{"formula": "AgHg2AlSe4", "sg": "I-42m", "xc": "PET-OMat-S (machine-learned potential)", "ΔH_f [eV per atom]": -0.41}
{"formula": "CdZn3S4", "sg": "R3m", "xc": "DFT-PBEsol", "ΔH_f [eV per atom]": -0.76}
{"formula": "Y2PdAg", "sg": "P4/mmm", "xc": "DFT-r2SCAN", "ΔH_f [eV per atom]": -0.62}
{"formula": "TlGa₃S₄ (thallium gallium sulfide)", "sg": "I422, no. 97", "xc": "MACE-MPA-0 (machine-learned potential)", "ΔH_f [eV per atom]": -0.53}
{"formula": "Ni₁₂AlSi₃ (nickel aluminum silicide)", "sg": "P4/mmm, no. 123", "xc": "DFT (LDA)", "remark": "doubtful: it includes the strain energy of another functional's geometry", "ΔH_f [eV per atom]": -0.51}
{"formula": "intermetallic Ca₂Ni₆Cu₃Ag", "sg": "Imm2, no. 44", "xc": "PET-OMat-S (machine-learned potential)", "ΔH_f [eV per atom]": -0.09}
{"formula": "Ag₂HgSnS₃Te", "sg": "Cm, no. 8", "xc": "DFT-PBEsol", "ΔH_f [eV per atom]": -0.20}
{"formula": "intermetallic MgSc₄Al₅", "sg": "P4/mmm, no. 123", "xc": "DFT-HSE06", "remark": "doubtful: it includes the strain energy of another functional's geometry", "ΔH_f [eV per atom]": -0.38}
{"formula": "GeBi₂S₂Te₂", "sg": "R3m, no. 160", "case": "free-standing 2D crystal, 1L", "xc": "DFT (LDA)", "ΔH_f [eV per atom]": -0.22}
{"formula": "Sr₅Ta₃SbO₁₅", "sg": "P3m1, no. 156", "xc": "LAK", "remark": "doubtful: it includes the strain energy of another functional's geometry", "ΔH_f [eV per atom]": -3.15}
{"formula": "Ag2N2C2SO", "sg": "Pm", "xc": "DFT-r2SCAN", "remark": "doubtful: it includes the strain energy of another functional's geometry", "ΔH_f [eV per atom]": 0.00}
{"formula": "Ir₇NiSnGe₃ (iridium nickel tin germanide)", "sg": "Cm, no. 8", "xc": "N12", "remark": "doubtful: it includes the strain energy of another functional's geometry", "ΔH_f [eV per atom]": -0.21}
{"formula": "Heusler UNi₂In", "xc": "DFT-HSE06", "remark": "doubtful: it includes the strain energy of another functional's geometry", "ΔH_f [eV per atom]": -0.05}
{"formula": "Ca₃Ag₃AsP₂", "sg": "P-6, no. 174", "xc": "MACE-MPA-0+D3(BJ) (machine-learned potential)", "ΔH_f [eV per atom]": -0.81}
{"formula": "intermetallic Mn₃PtNi₄", "sg": "Cmmm, no. 65", "xc": "r²SCAN+rVV10", "ΔH_f [eV per atom]": -0.28}
{"formula": "Ta₄WC₅ (tantalum tungsten carbide)", "sg": "C2/m, no. 12", "xc": "DFT-HSE06", "remark": "doubtful: it includes the strain energy of another functional's geometry", "ΔH_f [eV per atom]": -0.54}
{"formula": "CdHg6SeTe4S2", "sg": "Cm", "xc": "DFT-HSE06", "ΔH_f [eV per atom]": -0.32}
{"formula": "Ag₆SbAsO₈", "sg": "P23, no. 195", "xc": "MACE-MPA-0 (machine-learned potential)", "ΔH_f [eV per atom]": -0.72}
{"formula": "intermetallic Pd₃AuSn", "sg": "C2/c, no. 15", "xc": "DFT-HSE06", "remark": "doubtful: it includes the strain energy of another functional's geometry", "ΔH_f [eV per atom]": -0.50}
{"formula": "Zn₃GeTe₂F₆", "sg": "C2, no. 5", "xc": "DFT (LDA)", "remark": "doubtful: it includes the strain energy of another functional's geometry", "ΔH_f [eV per atom]": -1.79}
{"formula": "HgGaTeI", "sg": "P3m1, no. 156", "xc": "r²SCAN+rVV10", "ΔH_f [eV per atom]": -0.44}
{"formula": "intermetallic MgAg₃", "sg": "P6₃/mmc, no. 194", "xc": "DFT-PBEsol", "ΔH_f [eV per atom]": -0.17}
{"formula": "PdNi₅Se₈ (palladium nickel selenide)", "sg": "F-43m, no. 216", "xc": "mBEEF", "remark": "doubtful: it includes the strain energy of another functional's geometry", "ΔH_f [eV per atom]": -0.27}
{"formula": "BaZnCl4", "sg": "Pbcn", "xc": "PET-OMat-S+D3(BJ) (machine-learned potential)", "ΔH_f [eV per atom]": -2.13}